Formula	Space group	Case	Functional	Remark	Result
beta-tin	I41/amd, No. 141	(110) biaxial strain, ε_∥ = +2%, ε_⊥ = 0	PET-OMAD-S (machine-learned potential)	-	E(ε) − E(0) 7.690 meV/atom; avg. in-plane stress (+ = tension) 2.204 GPa
CsRb3H4Se4	P1, No. 1	uniaxially strained by -3% along [100], zero transverse strain	PET-OMat-S (machine-learned potential)	-	E(ε) − E(0) 2.367 meV/atom; applied uniaxial stress (σ > 0 for tension) -0.845 GPa
ScCoFeGe2	I-4m2	-2.25% biaxial strain in the (001) plane	MACE-MPA-0 (machine-learned potential)	-	E(ε) − E(0) 5.438 meV/atom; avg. in-plane stress (+ = tension) -2.716 GPa
Ag2SnPbBr6	Cm, No. 8	+1% isotropic strain within the (001) plane	SevenNet-0 (machine-learned potential)	-	E(ε) − E(0) 2.012 meV/atom; avg. in-plane stress (+ = tension) 0.206 GPa
infinite-layer LaNiO2	-	(001) biaxial strain, ε_∥ = -2.4%, ε_⊥ = 0	r2SCAN	doubtful	E(ε) − E(0) 21.58 meV/atom; avg. in-plane stress (+ = tension) -11.64 GPa
3R-MoSe2	R3m	+1% uniaxial strain along [1-100]	optB86b-vdW	-	E(ε) − E(0) 0.959 meV/atom; applied uniaxial stress (σ > 0 for tension) 1.580 GPa
Al3PAs2	P3m1	+1.6% biaxial strain in the (0001) plane	LDA	-	E(ε) − E(0) 5.840 meV/atom; avg. in-plane stress (+ = tension) 2.660 GPa
CsTlCu2Br3Cl	P1, No. 1	+1.2% isotropic strain within the (001) plane	PBEsol	-	E(ε) − E(0) 0.415 meV/atom; avg. in-plane stress (+ = tension) 0.163 GPa